Q: What does r2SCAN meta-GGA give for ScLaSi (space group I4/mmm)?
A: The formation energy is -0.70 eV/atom.

Task: estimate the r2SCAN meta-GGA result for Tc2WSc (space group Fm-3m).
Answer: formation energy -0.24 eV/atom

Q: What does r2SCAN meta-GGA give for MgCoGa (space group Imma)?
A: The formation energy is -0.20 eV/atom.

Q: What does r2SCAN meta-GGA give for Al12AgEr4 (space group Im-3m)?
A: The formation energy is -0.43 eV/atom.

Q: What does r2SCAN meta-GGA give for MgTi2O4 (space group P41212)?
A: The formation energy is -3.10 eV/atom.

Q: What does r2SCAN+rVV10 give for smithsonite (ZnCO3) (space group R-3c)?
A: The formation energy is -1.62 eV/atom.
Experimentally, it has a formation enthalpy of -192.9 kcal/mol (298 K).

Task: estimate the r2SCAN meta-GGA result for Zn3In2O6 (space group P1).
Answer: formation energy -1.69 eV/atom

Q: What does r2SCAN meta-GGA give for NiLaN (space group P42/mmc)?
A: The formation energy is -0.95 eV/atom.